Simulation summary

transition-state theory on ωB97M-V//r²SCAN+rVV10 gives bis(ethylbenzene)molybdenum adsorbed on (101) surface of α-cristobalite SiO<sub>2</sub> with 4.9 Si–H bonds per nm² (A = 1.63 nm², P = 10 Pa) (remark: not checked against measurements) a lg θ<sub>eq</sub> for molecular adsorption at 250 °C, with no reactions considered of -8.2.
transition-state theory on optB88-vdW//r²SCAN+rVV10 predicts that HfCl4 adsorbed on a full inhibitor layer of methanethiol (bound by MeSH + OH* → CH3S* + H2O; 3.3 per nm²), less one molecule per cell, on a-HfO<sub>2</sub> with an OH site density of 6.7 sites/nm² (A = 1.19 nm², P = 10 Pa) (remark: not checked against measurements; one patch of a glass that a learned potential made; with estimated vibrations) has a lg θ<sub>eq</sub> for molecular adsorption at 250 °C, with no reactions considered of 0.0.
transition-state theory on optB88-vdW//r²SCAN+rVV10 gives bis(acetylacetonato)dicarbonylruthenium adsorbed on a full inhibitor layer of butanethiol (bound by BuSH → C4H9S* + ½ H2; 6.1 per nm²) on clean (111) facet of Cu (A = 1.48 nm², P = 10 Pa) (remark: not checked against measurements; with estimated vibrations) a lg θ<sub>eq</sub> for molecular adsorption at 250 °C, with no reactions considered of -9.7.
transition-state theory on optB88-vdW//r²SCAN+rVV10 predicts that trimethylindium adsorbed on a full inhibitor layer of (dimethylamino)trimethylsilane (bound by SiMe3(NMe2) + H* → SiC3H9* + C2H7N; 2.7 per nm²) on a-Al<sub>2</sub>O<sub>3</sub> with an OH site density of 7.2 sites/nm² (A = 1.11 nm², P = 10 Pa) (remark: not checked against measurements; one patch of a glass that a learned potential made; the slab has a lower form; with estimated vibrations) has a lg θ<sub>eq</sub> for molecular adsorption at 250 °C, with no reactions considered of -5.1.